DFT results

With r²SCAN+rVV10, we obtain for α-Na2Ti3Cl8 a density of electronic states g(E) within roughly 0.4 eV on either side of the Fermi level of 0.434 states/eV per atom, a spin polarisation of the electronic states near the Fermi level of 99.98 % and a largest local spin magnetic moment μ_spin of 1.665 Bohr magnetons. With LDA, we obtain for Ni3TlTe3 (space group P63/m) a density of electronic states g(E) within roughly 0.4 eV on either side of the Fermi level of 0.903 states/eV per atom. Calculations on Li9Pb4 (space group P63/mmc) with RPBE yield a density of electronic states g(E) within roughly 0.4 eV on either side of the Fermi level of 0.270 states/eV per atom. With PBE, we obtain for MnVO4 (space group P21/c) (+0.8% biaxial strain parallel to (010)) a density of electronic states g(E) within roughly 0.4 eV on either side of the Fermi level of 0.346 states/eV per atom, a spin polarisation of the electronic states near the Fermi level of 60.24 %, a largest local spin magnetic moment μ_spin of 2.743 Bohr magnetons, an energy relative to the unstrained structure of 1.156 meV/atom and a mean in-plane normal stress in the tension-positive convention of 2.331 GPa. Calculations on In5GaBi6 (space group P-4m2) with PBE (remark: doubtful) yield a density of electronic states g(E) within roughly 0.4 eV on either side of the Fermi level of 0.279 states/eV per atom. Calculations on Ti3Mo3Al2C4 (space group P-3m1) (under 12 GPa pressure) with PBE (remark: doubtful: the average over energy may be far from the value at the Fermi level itself, and can even change the other way) yield a density of electronic states g(E) within roughly 0.4 eV on either side of the Fermi level of 0.431 states/eV per atom. With r²SCAN+rVV10, we obtain for RuCoNi2Si8 (space group P2/m) (-4.5% biaxial strain in the (001) plane) a density of electronic states g(E) within roughly 0.4 eV on either side of the Fermi level of 0.263 states/eV per atom. With PBE, we obtain for HfWO4 (space group Pc) (+1.6% equibiaxial strain in (010), other strain components zero) a density of electronic states g(E) within roughly 0.4 eV on either side of the Fermi level of 0.391 states/eV per atom, an energy relative to the unstrained structure of 8.509 meV/atom and a mean in-plane normal stress in the tension-positive convention of 7.780 GPa.